Q: What does PBE0-D3(BJ)/SMD//B3LYP-D4 give for the Zr-O hydrolysis step in acidic wet etching of ZrO₂ (modeled by the Zr(OH)₃-OZr(OH)₃ cluster) with aqueous H₃O⁺ (hydrolysis reaction, 2 additional explicit waters, etchant concentration 1 mol/L) (remark: this method missed its lab check; the change with temperature is unreliable; the metal has fewer neighbors than in many solids, so may react far more easily than its film; the metal may hold too few waters; ωB97M-V's barriers on metals are below measured ones; forms with a further bridge, which can be much lower, were left out)?
A: The log10 of the per-bond transition state theory rate in s⁻¹ at 80 °C in 1 M etchant is 7.0 and the log10 of the per-bond transition state theory rate in s⁻¹ at 160 °C in 1 M etchant is 8.1.

Q: What does PBEsol ΔSCF on r2SCAN+rVV10 geometries give for a Cl atom (in CH2AlCl; bonded to Al) of reacted AlMe2Cl (split into CH2AlCl (on C), CH3 (on C) and H (on C)) on bare diamond(100), with symmetric dimers (2×1) (coverage 0.99 per nm²) (remark: its lab check passed, but had no case like this; other products may be lower)?
A: The Cl 2p3/2 BE (vs. E_vac of the adsorbate-free surface, one-point calibration to experiment) is 205.20 eV.

Q: What does r2SCAN+rVV10 give for the band of the C-H stretch of CH bonded to two C and Ir (the higher in wavenumber of 2 such; 4 modes per cell) at the reacting site before the step C5H5* + H* → CpH (earlier: CpH dissociates at a bond to H) on clean Ir(111) (cell covering 1.0 square nanometres) (remark: such values missed their lab check in r2SCAN+rVV10)?
A: The ν̃_harm of the band's lowest-wavenumber component is 3159 1/cm and the highest harmonic normal-mode frequency within the band is 3192 1/cm.

Task: estimate the DFT-r2SCAN result for an O atom (neighbours In at 2.11 Å (which has 6 O), In at 2.21 Å (5 O), In at 2.29 Å (5 O), In at 2.38 Å (4 O); 2.97 Å from the defect) at an O vacancy holding one H (charge -1; as H on metal; the missing O was bonded to 4 In; nearest metals In at 1.9 Å, In at 2.2 Å, In at 2.4 Å, In at 2.4 Å and In at 3.4 Å) in amorphous In₂O₃ (remark: not checked against measurements; a learned potential made the glass; it may ionize in a larger cell; metals trap two of the electrons, and in HSE06 such forms are almost never as stable as charge +1; includes a lasting rearrangement of the glass; without the cell's charged background, about 0.2 eV higher per unit of positive charge; with the core hole its sign may differ).
Answer: initial-state O 1s core-level shift (CLS) from the mean O binding energy in the defect-free film -0.08 eV and initial-state oxygen 1s core-electron binding energy minus that of the same atom without the defect -0.22 eV